DFT results

At the r²SCAN + T-matrix and Boltzmann transport level, Fe in an interstitial position (Feᵢ) in C (carbon) (Fd3̄m, cubic) (1E20 defects/cc, defect charge -2, free-carrier scattering off) (remark: this method missed its lab check on dopants that give free carriers) shows a lattice thermal conductivity at 200 K of 785 W/(m K), a lattice thermal conductivity at 400 K of 332 W/(m K) and a lattice thermal conductivity at 600 K of 288 W/(m K). At the r²SCAN + one-dimensional multiphonon theory with HSE06 coupling level, a Rh-on-Al substitution (Rh_Al) in α-alumina (spin state with total moment 1 μB for defect charge -3 and 0 μB for defect charge -4) (remark: one charge is never the lowest (negative U); an unsure charge correction; the repulsion is overstated; depends on where the coupling is taken; such values missed their lab check badly, and real capture can be far faster) shows a direct multiphonon capture cross-section at 300 K (electron capture at charge -3) of 4e-23 cm². According to DFT (PBEsol), the step along [001] on the (110) surface of NiAl (nickel monoaluminide) (Pm3̄m, cubic) (vicinal (210), terrace width = 6.1 Å, step height = 1 layer, unreconstructed, minimum-energy edge termination (PBEsol, midpoint μ), CN_min = 8 (Al), Al excess vs bulk + terraces = 0.5 atoms/period, site: Al with CN = 11, r_cut = 2.98 Å) has an outward displacement from the bulk site (normal to the vicinal surface) of 0.10 Å and a mean change in its bond lengths from the bulk of 0.7 %. According to scalar-relativistic MP2, an isolated Ni⁰–Hf⁰ atom pair (lowest state found, E(AB) − E(A) − E(B)) (remark: not checked against measurements) has an interaction energy (0.3 Å apart) of 10961.1 eV, an interaction energy (0.35 Å apart) of 7231.4 eV and an interaction energy (0.8 Å apart) of 382.1 eV.